Computed values

Task: estimate the r2SCAN-D4//ωB97X-D3(BJ) result for the gas-phase dissociative ionization e⁻ + Rh(MeCp)(C2H4) → Rh(C2H4)⁺ + MeCp + 2 e⁻ (remark: not checked against measurements).
Answer: thermodynamic threshold (T = 0 K) 10.44 eV

Q: What does r2SCAN + spin-orbit coupling + Boltzmann transport with a constant mean free path give for RbCu4Se3 (P4/mmm) (r2SCAN structure) (remark: not checked against measurements)?
A: The transverse ordinary magnetoresistance Δρ/ρ_0 (three-axis mean, B × mean free path = 100 T·nm) is 0.74 %, the transverse ordinary magnetoresistance Δρ/ρ_0 (three-axis mean, B × mean free path = 1000 T·nm) is 34 %, the orbital contribution to the longitudinal magnetoresistance at Bλ = 100 T nm, averaged over x, y and z is 0.20 % and the orbital contribution to the longitudinal magnetoresistance at Bλ = 1000 T nm, averaged over x, y and z is 3.0 %.

Q: What does HSE06-D3(BJ)//r2SCAN+rVV10 give for the reaction O-H* + (O)2Sn(NMe2)2* → (O)3Sn(NMe2)* + HNMe2 (later ligand exchange; following O-H* + Sn(NMe2)4 → O-Sn(NMe2)3* + HNMe2 and then O-H* + O-Sn(NMe2)3* → (O)2Sn(NMe2)2* + HNMe2; the grafted Sn is bonded to two O of the surface) on hydroxylated rutile SnO2(110) with 4.7 on-top OH and 4.7 bridging OH per square nanometre (periodic surface cell, 1.29 nm²) (remark: r2SCAN+rVV10 missed its lab check on barriers; no saddle was found; sensitive to the slab's thickness; the proton has already passed before the step; the starting fragment isn't quite the equation's)?
A: The forward activation energy is 1.96 eV.

Q: What does LAK on r2SCAN geometries give for a Ga atom (bonded to 4 O at 1.82 to 1.88 Å) in In-Ga-Zn oxide (amorphous, 1:3:2 metal atomic ratio) (no defects, quench #3) (remark: such values missed their lab check; a learned potential made the glass)?
A: The quadrupole interaction constant C_Q of the ⁷¹Ga nucleus is 23.3 MHz.